First-principles data

Task: estimate the GGA-PBEsol result for a (100)-cut slab of Ni₄WHf (about 8 Å thick ({001} on the underlying tetragonal axes), with Fe for the outermost Ni).
Answer: mean distance to the nearest neighbour 2.505 Å, height between the outermost atoms 6.558 Å and distance from a replaced site to the nearest atom of the rest of the film 2.436 Å

Task: estimate the PBE+D3(BJ) result for a sheet of HfSn2S5Se in Cm (1 layer).
Answer: mean distance to the nearest neighbour 2.581 Å, height between the outermost atoms 3.142 Å, lattice constant a 3.669 Å and lattice constant b 19.17 Å